- TiSiC2 (P63mc), (11-20) surface, 6.4 Å film: PBEsol E_vac − E_CBM 3.66 eV
- Cr1 Mn2 O4 (C2/c), N on the O site (next to 2 Cr and 2 Mn), 1/16 substitution: HSE06 calculated width of the largest electronic gap close to EF 1.831 eV, calculated HOMO-LUMO gap 1.831 eV, net spin magnetisation per cell 7 μB, maximum spin magnetic moment on a single atom 4.472 μB